Simulation summary

- MnNi₃ (P6₃/mmc): r2SCAN resistivity times mean free path along worst axis 10.1 ×10⁻¹⁶ Ω m², spin polarisation of current 55 %
- ReOBr4 (I4/m): r2SCAN+rVV10 resistivity times mean free path along worst axis 135 ×10⁻¹⁶ Ω m², spin polarisation of current 100 %
- TiSn₂ (I4/mcm): r2SCAN resistivity times mean free path along worst axis 20.8 ×10⁻¹⁶ Ω m²
- Ti4AuSiC2 (P-6m2): r2SCAN resistivity times mean free path along worst axis 24.4 ×10⁻¹⁶ Ω m²